First-principles data

Crystal & Space group & Functional & Heat of formation [eV/atom] \\
\hline
BiSn2ScO6 & P4/mmm & DFT (LDA) & -1.78 \\